First-principles data

| formula | system | theory | remark | ²⁷Al Fermi contact coupling A_iso [MHz] | ²⁷Al dipolar hyperfine coupling b (A∥ = a_iso + 2b) [MHz] |
|---|---|---|---|---|---|
| 2H-AlN | Ca(Al)-Ca(Al) complex, charge -1, spin 1/2, about Cs symmetry, nucleus: Al with 4 N at 1.87 to 1.90 Å, 4.5 Å from the atom with the most spin, mean of 2 alike | HSE06 | the isotropic part lacks core polarization | 3.01 | 1.29 |
| theta-Al₂O₃ | Hf(Al)-v(O) complex, charge 0, spin 1/2, on the Al site with 6 O at a mean 1.93 Å and the O site with 3 Al at a mean 1.79 Å, about Cs symmetry, nucleus: Al with 4 O at 1.74 to 1.80 Å, 5.07 Å from the atom with the most spin, mean of 2 alike | r²SCAN on HSE06 geometries | the isotropic part lacks core polarization | 15.0 | 1.07 |